DFT results

Task: estimate the PBEsol+DMFT result for InMn₃C in Pm3̄m, No. 221.
Answer: largest local d moment surviving at long times in the paramagnet 2.775 μB and largest equal-time local magnetic moment of any d shell 3.143 μB

Task: estimate the TM result for Sn₂TiO₆ in P3̄1m, No. 162.
Answer: computed band-gap energy 2.40 eV

Q: What does PBEsol give for β-tin in I4₁/amd, No. 141 (remark: doubtful: the k-mesh, or the interpolation on it, may be too coarse)?
A: The length of lattice vector a is 5.807 Å and the c lattice constant is 3.192 Å.
Experimentally, it has a = 5.83, c = 3.18 Å (β).

Task: estimate the MACE-MPA-0 (machine-learned potential) result for YC₈ in P6/mmm, No. 191 (remark: without LO-TO splitting).
Answer: highest Γ-point phonon frequency 1152 1/cm

Q: What does WC give for HgAlPSe in R3m?
A: The V/N is 23.9 Å³/atom.

Q: What does MACE-MPA-0 (machine-learned potential) give for ZnCuAgGeTe₄ in I4̄, No. 82 (-1.5% biaxial strain in the (001) plane)?
A: The strain energy per atom is 1.703 meV per atom and the average in-plane stress (σxx + σyy)/2 (tensile > 0) is -0.606 GPa.

Task: estimate the r²SCAN result for Sn2Ge2S3Se in Cm (+1% biaxial strain in the (001) plane) (remark: doubtful: it relaxed to a cell whose proportions differ from the given one's by over 8%).
Answer: V/N 24.6 Å³/atom

Q: What does AFQMC give for LiAgB2O4 in I-4?
A: The E_coh is 5.459 eV atom⁻¹.